Calculated properties

CrB-type niobium monoboride(100) surface (thickness t = 8.2 Å) was studied in optB88-vdW, where its workfunction equals 4.24 eV. When NbB (Cmcm) is measured, the work function is 3.58 eV (extrapolated to 0 K from linear high-temperature dependence).
Within r²SCAN+rVV10, a (110)-oriented surface of tetragonal WMo2Cr intermetallic (space group No. 99) (thickness t = 4.3 Å) is found to have a workfunction of 4.63 eV.
Within LDA, the (10-10) surface of ScAgSn (space group P63mc) (11.8 Å film) is found to have a workfunction of 4.78 eV.
orthorhombic NbSi2C3(010) surface (space group No. 44) (thickness t = 9.7 Å) was studied in r²SCAN+SOC, where its workfunction equals 5.51 eV.
A (110)-oriented surface of tetragonal Co3Zn intermetallic (space group No. 123) (thickness t = 3.6 Å) was studied in PBEsol, where its workfunction equals 4.59 eV.
Within r²SCAN+SOC, hexagonal Y2PTe(11-20) surface (space group No. 194) (thickness t = 6.1 Å) is found to have a workfunction of 3.26 eV.
Within r2SCAN, a (110)-oriented surface of monoclinic Hf3Ni2Si4 (hafnium nickel silicide) (space group No. 12) (thickness t = 10.7 Å) is found to have a workfunction of 3.75 eV.
The (110) surface of MgAg2Zn (space group Fm-3m) (9.0 Å film) was studied in r²SCAN+SOC, where its workfunction equals 4.34 eV.
A (0001)-oriented surface of rhombohedral Mg2Sc2Ag3 intermetallic (space group No. 166) (thickness t = 14.2 Å) was studied in vdW-DF, where its workfunction equals 3.16 eV.
Within PBEsol, the (110) surface of TiVC (space group I-42d) (9.7 Å film) is found to have a workfunction of 3.16 eV.
A (010)-oriented surface of orthorhombic Cr2Pd6Ni intermetallic (space group No. 69) (thickness t = 11.1 Å) was studied in r2SCAN (remark: not the ground state; doubtful), where its workfunction equals 4.67 eV.
A film with its surfaces parallel to the (10-10) planes of Mn3Ga intermetallic (roughly 9 Å in thickness, outermost Ga sites occupied by Al) was studied in HSE06 (remark: doubtful: the result may owe much to the strain of another method's geometry), where its workfunction equals 4.53 eV.
A (10-11)-oriented surface of rhombohedral HfTi6Sn4 intermetallic (space group No. 166) (thickness t = 14.3 Å) was studied in HISS, where its workfunction equals 3.79 eV.
The (110) surface of Au5AgZn4 (space group P4/mmm) (8.6 Å film) was studied in LDA, where its workfunction equals 4.76 eV.
A (010)-oriented surface of orthorhombic Y2ScAu intermetallic (space group No. 44) (thickness t = 12.7 Å) was studied in MS-B86bl, where its workfunction equals 3.23 eV.
Within HSE06, a (010)-oriented surface of orthorhombic Mn2Co3Al intermetallic (space group No. 65) (thickness t = 11.9 Å) is found to have a workfunction of 4.13 eV.